Calculated properties

## Cu at the coincidence boundary between Ru (0001) and WC-prototype TaN (0001) terminated by Ta, solute coverage 1 atom per 1.01 nm², 16:13 coincidence cell, 13.9° rotation, TaN strained 2.2% and 2.2%
DFT-PBEsol results
remark: the same calculation in r2SCAN missed its lab check; an idealized interface, with no sites tried inside the TaN; the conductor would break within itself first
free-surface minus interface segregation energy per solute atom (Rice-Wang, negative = embrittling), with the solute on the TaN fracture surface: -0.36 eV

## Si_Sc at the Σ5 (210)[001] STGB in L1₂ Al3Sc, solute concentration at the boundary of 1 atom/1.12 nm²
DFT (r2SCAN) results
remark: not checked against measurements
Rice-Wang change in work of separation per solute atom, solute at its most stable site on either fracture surface (negative if embrittling): -0.46 eV
change in work of separation per unit area (solute at its most stable site on either fracture surface): -0.07 J/m^2
energy to transfer the solute from a substitutional site in bulk Al3Sc to its most stable site on either fracture surface: -1.77 eV